Simulation summary

When holes in Sr6GaN5 in P63/mcm, no. 193 is calculated with HSE06+SOC, the Seebeck coefficient at 900 K (doping 1e+18 per cm³) is 386 μV/K, the Seebeck coefficient at 900 K (doping 1e+19 per cm³) is 593 μV/K, the Seebeck coefficient at 900 K (doping 1e+20 per cm³) is 401 μV/K and the Seebeck coefficient at 900 K (doping 1e+21 per cm³) is 212 μV/K.